Calculated properties

Compound & System & Theory & Remark & NQCC C_Q for ¹⁷O [MHz] & Quadrupolar asymmetry parameter η$_Q$ \\
\hline
amorphous mixed oxide of indium, gallium and zinc in the atomic proportions 2:1:1 & O atom (bonded to 1 In, 1 Ga and 1 Zn at 1.83 to 2.08 Å) (the lower in coupling of 2 such), pristine, quenched model 5 & r2SCAN & such values missed their lab check; a learned potential made the glass & 5.31 & 0.32 \\
amorphous InGaO_x (In/Ga = 1/2) & O atom (bonded to 1 In and 2 Ga; 2.80 Å from the defect) at an O vacancy holding one H (charge +1; as H on metal; the missing O was bonded to 2 In and 2 Ga; nearest metals Ga at 1.8 Å, Ga at 2.2 Å, In at 2.3 Å, In at 2.7 Å and Ga at 3.5 Å) & r2SCAN & such values missed their lab check; a learned potential made the glass; includes a lasting rearrangement of the glass & 5.13 & 0.53 \\
amorphous InGaZnO4 of low density (4.75 g/cm³) & O atom (bonded to 2 Ga and 1 Zn; 2.82 Å from the defect) (the higher in coupling of 2 such) at an O vacancy (charge 0; the missing O was bonded to 1 In, 1 Ga and 1 Zn; nearest metals Ga at 1.5 Å, In at 1.9 Å, Zn at 2.2 Å, Ga at 3.3 Å and Ga at 3.4 Å) & r2SCAN & such values missed their lab check; a learned potential made the glass & 5.21 & 0.26 \\
amorphous InGaO_x (In/Ga = 3/1) & O atom (of a hydroxyl; neighbours In at 2.10 Å (which has 5 O), In at 2.24 Å (6 O); H at 0.982 Å; 0.98 Å from the defect) at interstitial H (charge -1; as a hydroxyl; nearest metals In at 2.5 Å, In at 2.5 Å, In at 2.8 Å, In at 3.0 Å and In at 3.1 Å) & LAK on r2SCAN geometries & such values missed their lab check; a learned potential made the glass; it may ionize in a larger cell; metals trap two of the electrons, and in HSE06 such forms are almost never as stable as charge +1; includes a lasting rearrangement of the glass; the sign means little, as η is near 1 & -6.17 & 0.79 \\